First-principles data

crystal; symmetry; case; method; remark; result
C28H14F2N4; P-1; -; rVV10; without LO-TO splitting; highest optical phonon frequency at Γ 3128 cm-1
InB4NP4; R3m; -; GFN1-xTB (tight binding); -; average DOS within approximately ±0.2 eV of the Fermi level 0.137 states/eV per atom
InLaS2; R-3m; at 1 GPa; HSE06; -; "length of lattice vector a 4.215 angstrom; c lattice constant 22.13 angstrom; crystallographic density D_x 4.649 g/cm³; avg. NN distance r_NN 2.973 angstrom; minimum first-shell distance around In 3.243 angstrom; largest In–ligand distance in the first coordination shell 3.243 angstrom"
Al2Co8MoW; P3m1; -; r2SCAN; -; magnetic moment per atom 1.14 μ_B/atom